First-principles data

We ran r2SCAN+rVV10 on the Al(100) surface carrying 0.8 adsorbed bromine atoms per nm², with no termination before adsorption (1.27 nm² cell) (remark: from a provisional projection) and found that its mean ICOHP of the intact back bonds to Al before the modification (surface Al bonded to 1 Br of the added atoms) is -2.06 eV and its mean ICOHP of the intact back bonds to Al after the modification (surface Al bonded to 1 Br of the added atoms) is -1.86 eV.